compound; symmetry; case; method; ionization energy [eV]
B5P2AsSb2; C2; (100) surface, 15.3 Å film; DFT (PBEsol); 4.83
Bi2Te2Se; P21/m; (010) surface, 4.3 Å film; DFT (PBEsol); 5.25